Simulation summary

formula; space group; system; theory; electrons' conductivity mass on HSE06's bands [mₑ]
CaBiSbO6; P312, No. 149; carriers: electrons; a thermal average over PBEsol's bands (fitted to HSE06's); 0.464
zinc-blende GaAs; F-43m; carriers: both; a thermal average over PBEsol's bands (fitted to HSE06's); 0.066